Q: What does DFT-LDA give for IrSi (Pm-3m) (remark: doubtful: the cell is unstable against strain in DFT)?
A: The stiffness matrix element C11 is 129.1 GPa, the stiffness matrix element C12 is 348.7 GPa and the stiffness matrix element C44 is 103.7 GPa.

Q: What does PET-OMat-S (machine-learned potential) give for rhombohedral CuAu₂AgIn₂ (R3m)?
A: The stiffness matrix element C11 is 66.50 GPa, the stiffness matrix element C12 is 71.04 GPa, the stiffness matrix element C13 is 70.00 GPa, the stiffness matrix element C33 is 80.34 GPa and the stiffness matrix element C44 is 1.53 GPa.

Task: estimate the PET-OMAD-S (machine-learned potential) result for Na2InH5 (P4/mmm) (remark: doubtful: the cell is unstable against strain in DFT).
Answer: stiffness matrix element C11 34.83 GPa, stiffness matrix element C12 1.02 GPa, stiffness matrix element C13 7.12 GPa, stiffness matrix element C33 73.94 GPa and stiffness matrix element C44 -10.56 GPa

Q: What does r²SCAN give for tetragonal Rb₄NaInLi₂Te₄ (I-42m)?
A: The stiffness matrix element C11 is 30.10 GPa, the stiffness matrix element C12 is 9.30 GPa, the stiffness matrix element C13 is 13.91 GPa, the stiffness matrix element C33 is 25.40 GPa and the stiffness matrix element C44 is -2.16 GPa.